DFT results

Within r2SCAN+rVV10, the reaction Et2S → C2H5S* + C2H5* (Et2S = diethyl sulfide) on clean (0001) facet of Ru (1.01 nm² of surface per supercell) (remark: not checked against measurements) is found to have a ΔE$_{rxn}$ (separated reactants → adsorbed products) of -3.11 eV.
Within RPBE//r2SCAN+rVV10, the reaction Hthd → C11H19O2* + H* (by C-H scission; Hthd = 2,2,6,6-tetramethyl-3,5-heptanedione (enol)) on clean (110) facet of Mo (1.54 nm² of surface per supercell) (remark: not checked against measurements) is found to have a reaction energy to the adsorbed products relative to the separated reactants (annealed surface) of 0.04 eV.